Si substituting for Al in TiCu6Al (Pmm2) (1 in 4) was studied in r²SCAN (remark: doubtful: it includes the strain energy of another functional's geometry), where its energy of substitution equals 0.88 eV.
a (100)-oriented monoclinic ordered InAs0.5Sb0.5 surface (C2/m) (13.5 Å film) was studied in r²SCAN+SOC, where its D(E) averaged from about 0.2 eV below to about 0.2 eV above EF equals 0.472 states/eV per atom.